Calculated properties

[r²SCAN] PdAuO2 (space group P63/mmc): reflectance (450 nm) = 39 %, reflectance (550 nm) = 35 %, reflectance (633 nm) = 28 %, reflectance (650 nm) = 27 %
[r²SCAN] Pa1 Si2 (space group P6/mmm): reflectance (450 nm) = 43 %, reflectance (550 nm) = 44 %, reflectance (633 nm) = 53 %, reflectance (650 nm) = 55 %